DFT results

| Formula | Space group | Theory | Bulk modulus [GPa] |
|---|---|---|---|
| Al₇N₃Sb₄ | R3 | GGA-PBEsol | 88 |
| Co4AlIn2Ge | Pmmm | PET-OMat-S (machine-learned potential) | 140 |
| ZnGaAl | F-43m | GGA-PBEsol | 70 |
| Cu₂ScCaGe₂ | P3̄m1 | HSE06 hybrid DFT | 74 |